Relaxed structures from a DFT study of HI adsorbed on Mo/Si-terminated tetragonal MoSi2(110)

They can include metastable forms and reference structures, such as a clean host or a free molecule. Learned potentials proposed many of the starting structures, and made any amorphous part.

A slab (HIMo28Si56), relaxed in rev-vdW-DF2 with the first 42 atoms held:
86
Lattice="12.0174 0 0 -6.0044 10.4182 0 0 0 22.5" pbc="T T F"
Si 10.746 0.245 6
Mo 8.155 0.744 6
Si 5.564 1.243 6
Si 3.021 1.733 6
Mo 0.43 2.232 6
Si 9.857 2.732 6
Si 7.314 3.222 6
Mo 4.723 3.721 6
Si 2.132 4.22 6
Si -0.411 4.71 6
Mo -3.002 5.209 6
Si 6.424 5.708 6
Si 3.881 6.198 6
Mo 1.29 6.697 6
Si -1.301 7.197 6
Si -3.844 7.686 6
Mo 5.583 8.186 6
Si 2.992 8.685 6
Si 0.449 9.175 6
Mo -2.142 9.674 6
Si -4.733 10.173 6
Mo 0 0 8.274
Si 9.426 0.499 8.274
Si 6.884 0.989 8.274
Mo 4.293 1.488 8.274
Si 1.702 1.988 8.274
Si -0.841 2.477 8.274
Mo 8.585 2.977 8.274
Si 5.994 3.476 8.274
Si 3.451 3.966 8.274
Mo 0.86 4.465 8.274
Si -1.731 4.964 8.274
Si 7.744 5.454 8.274
Mo 5.153 5.953 8.274
Si 2.562 6.452 8.274
Si 0.019 6.942 8.274
Mo -2.572 7.441 8.274
Si 6.854 7.941 8.274
Si 4.312 8.431 8.274
Mo 1.721 8.93 8.274
Si -0.871 9.429 8.274
Si -3.413 9.919 8.274
Mo 8.155 0.744 10.514
Mo 0.43 2.233 10.514
Mo 4.725 3.73 10.53
Mo -2.999 5.209 10.516
Mo 1.288 6.697 10.516
Mo 5.581 8.175 10.535
Mo -2.142 9.673 10.515
Si 10.746 0.246 10.567
Si 5.564 1.243 10.567
Si 3.021 1.733 10.569
Si 9.857 2.731 10.568
Si 7.315 3.221 10.57
Si 2.13 4.219 10.569
Si -0.411 4.708 10.568
Si 6.431 5.706 10.571
Si 3.874 6.198 10.572
Si -1.3 7.198 10.569
Si -3.84 7.687 10.569
Si 2.989 8.685 10.568
Si 0.449 9.177 10.568
Si -4.732 10.174 10.568
Mo 0 0.003 12.718
Mo 4.294 1.491 12.72
Mo 8.586 2.973 12.722
Mo 0.858 4.461 12.722
Mo -2.568 7.446 12.723
Mo 1.719 8.934 12.721
Si 9.404 0.502 12.823
Si 6.906 0.99 12.823
Si 1.675 1.989 12.828
Si -0.82 2.474 12.822
Si 5.97 3.461 12.827
Si 3.47 3.946 12.827
Si -1.751 4.966 12.826
Si 7.787 5.45 12.817
Mo 5.153 5.955 12.753
Si 2.519 6.457 12.818
Si 0.041 6.941 12.828
Si 6.844 7.967 12.826
Si 4.329 8.455 12.824
Si -0.891 9.434 12.823
Si -3.385 9.922 12.83
I 5.186 6.124 15.596
H 4.81 4.599 16.142

A slab (HIMo28Si56), relaxed in rev-vdW-DF2 with the first 42 atoms held:
86
Lattice="12.0174 0 0 -6.0044 10.4182 0 0 0 22.5" pbc="T T F"
Si 10.746 0.245 6
Mo 8.155 0.744 6
Si 5.564 1.243 6
Si 3.021 1.733 6
Mo 0.43 2.232 6
Si 9.857 2.732 6
Si 7.314 3.222 6
Mo 4.723 3.721 6
Si 2.132 4.22 6
Si -0.411 4.71 6
Mo -3.002 5.209 6
Si 6.424 5.708 6
Si 3.881 6.198 6
Mo 1.29 6.697 6
Si -1.301 7.197 6
Si -3.844 7.686 6
Mo 5.583 8.186 6
Si 2.992 8.685 6
Si 0.449 9.175 6
Mo -2.142 9.674 6
Si -4.733 10.173 6
Mo 0 0 8.274
Si 9.426 0.499 8.274
Si 6.884 0.989 8.274
Mo 4.293 1.488 8.274
Si 1.702 1.988 8.274
Si -0.841 2.477 8.274
Mo 8.585 2.977 8.274
Si 5.994 3.476 8.274
Si 3.451 3.966 8.274
Mo 0.86 4.465 8.274
Si -1.731 4.964 8.274
Si 7.744 5.454 8.274
Mo 5.153 5.953 8.274
Si 2.562 6.452 8.274
Si 0.019 6.942 8.274
Mo -2.572 7.441 8.274
Si 6.854 7.941 8.274
Si 4.312 8.431 8.274
Mo 1.721 8.93 8.274
Si -0.871 9.429 8.274
Si -3.413 9.919 8.274
Mo 8.152 0.745 10.516
Mo 0.428 2.224 10.53
Mo 4.723 3.72 10.514
Mo -3.002 5.209 10.513
Mo 1.29 6.698 10.515
Mo 5.585 8.197 10.535
Mo -2.139 9.674 10.516
Si 10.739 0.247 10.571
Si 5.564 1.245 10.569
Si 3.023 1.734 10.569
Si 9.855 2.733 10.569
Si 7.313 3.223 10.568
Si 2.132 4.221 10.568
Si -0.411 4.71 10.567
Si 6.424 5.707 10.567
Si 3.88 6.197 10.568
Si -1.3 7.195 10.568
Si -3.841 7.686 10.568
Si 2.989 8.685 10.569
Si 0.448 9.174 10.569
Si -4.726 10.173 10.572
Mo 4.294 1.492 12.722
Mo 8.584 2.98 12.722
Mo 0.859 4.462 12.72
Mo 5.152 5.95 12.718
Mo -2.571 7.438 12.721
Mo 1.717 8.926 12.723
Si 9.384 0.503 12.815
Si 6.904 0.987 12.827
Si 1.683 2.007 12.827
Si -0.817 2.493 12.827
Si 5.973 3.478 12.822
Si 3.477 3.963 12.828
Si -1.753 4.963 12.823
Si 7.767 5.451 12.823
Si 2.534 6.449 12.829
Si 0.039 6.937 12.823
Si 6.837 7.916 12.824
Si 4.322 8.404 12.825
Si -0.893 9.43 12.829
Si -3.371 9.914 12.817
Mo 6.012 10.417 12.754
I 5.976 10.244 15.596
H 0.34 1.349 16.147

A slab (HIMo28Si56), relaxed in rev-vdW-DF2 with the first 42 atoms held:
86
Lattice="12.0174 0 0 -6.0044 10.4182 0 0 0 22.5" pbc="T T F"
Si 10.746 0.245 6
Mo 8.155 0.744 6
Si 5.564 1.243 6
Si 3.021 1.733 6
Mo 0.43 2.232 6
Si 9.857 2.732 6
Si 7.314 3.222 6
Mo 4.723 3.721 6
Si 2.132 4.22 6
Si -0.411 4.71 6
Mo -3.002 5.209 6
Si 6.424 5.708 6
Si 3.881 6.198 6
Mo 1.29 6.697 6
Si -1.301 7.197 6
Si -3.844 7.686 6
Mo 5.583 8.186 6
Si 2.992 8.685 6
Si 0.449 9.175 6
Mo -2.142 9.674 6
Si -4.733 10.173 6
Mo 0 0 8.274
Si 9.426 0.499 8.274
Si 6.884 0.989 8.274
Mo 4.293 1.488 8.274
Si 1.702 1.988 8.274
Si -0.841 2.477 8.274
Mo 8.585 2.977 8.274
Si 5.994 3.476 8.274
Si 3.451 3.966 8.274
Mo 0.86 4.465 8.274
Si -1.731 4.964 8.274
Si 7.744 5.454 8.274
Mo 5.153 5.953 8.274
Si 2.562 6.452 8.274
Si 0.019 6.942 8.274
Mo -2.572 7.441 8.274
Si 6.854 7.941 8.274
Si 4.312 8.431 8.274
Mo 1.721 8.93 8.274
Si -0.871 9.429 8.274
Si -3.413 9.919 8.274
Mo 8.152 0.744 10.516
Mo 0.428 2.221 10.535
Mo 4.722 3.72 10.515
Mo -3.002 5.209 10.513
Mo 1.29 6.698 10.514
Mo 5.585 8.194 10.53
Mo -2.139 9.674 10.516
Si 10.739 0.245 10.571
Si 5.565 1.244 10.569
Si 3.024 1.733 10.569
Si 9.854 2.732 10.568
Si 7.313 3.223 10.568
Si 2.133 4.221 10.568
Si -0.412 4.711 10.566
Si 6.424 5.708 10.567
Si 3.881 6.197 10.568
Si -1.3 7.195 10.568
Si -3.842 7.686 10.57
Si 2.99 8.684 10.569
Si 0.449 9.173 10.569
Si -4.726 10.171 10.571
Mo 4.296 1.492 12.723
Mo 8.583 2.981 12.721
Mo 0.86 4.469 12.718
Mo 5.154 5.956 12.72
Mo -2.571 7.438 12.722
Mo 1.718 8.926 12.722
Mo 0 0.002 12.754
Si 9.384 0.504 12.818
Si 6.906 0.988 12.829
Si 1.691 2.014 12.826
Si -0.824 2.502 12.824
Si 5.974 3.481 12.822
Si 3.479 3.969 12.829
Si -1.754 4.967 12.823
Si 7.766 5.455 12.823
Si 2.536 6.455 12.828
Si 0.04 6.94 12.821
Si 6.83 7.925 12.828
Si 4.331 8.411 12.827
Si -0.891 9.431 12.827
Si -3.371 9.915 12.816
I 0.037 0.174 15.596
H 5.675 9.069 16.148
